Within r2SCAN+SOC, neutral Te_Se (site 2 of 4) in TaMo3Se4Te4 (P1, triclinic) (24 atoms/cell) is found to have an electronic density of states near the Fermi level (within about 0.4 eV) of 0.265 states/eV per atom.
Neutral v_C (next to 3 Hf and 3 Nb) in Hf2Nb2C3 (hafnium niobium carbide) (P-1, triclinic) (35 atoms/cell) was studied in r2SCAN+SOC, where its electronic density of states near the Fermi level (within about 0.4 eV) equals 0.355 states/eV per atom.
Ga_Si (site 4 of 4) in CoPd3Si4 (cobalt palladium silicide) (Pm, monoclinic) (1 of 16 replaced) was studied in r2SCAN meta-GGA, where its electronic density of states near the Fermi level (within about 0.4 eV) equals 0.231 states/eV per atom.
Within r2SCAN+SOC, neutral Si_W in TiWSi (titanium tungsten silicide) (Pnma, orthorhombic) (24 atoms/cell) is found to have an electronic density of states near the Fermi level (within about 0.4 eV) of 0.438 states/eV per atom.
Zr_Sc in intermetallic Sc2HfIn (P4/mmm, tetragonal) (1 of 16 replaced) was studied in r2SCAN meta-GGA, where its electronic density of states near the Fermi level (within about 0.4 eV) equals 0.928 states/eV per atom.
A neutral S vacancy (next to 1 Sn and 2 Zr) in SnZr2MoS8 (C2/m) (24-atom cell) was studied in r2SCAN meta-GGA, where its electronic density of states near the Fermi level (within about 0.4 eV) equals 0.372 states/eV per atom.
Within HSE06 hybrid DFT, LaRh6Ge3As (P-6m2, hexagonal) is found to have an electronic density of states near the Fermi level (within about 0.4 eV) of 0.260 states/eV per atom.
Within WC, intermetallic BaAgZn2 (R-3m, rhombohedral) is found to have an electronic density of states near the Fermi level (within about 0.4 eV) of 0.635 states/eV per atom.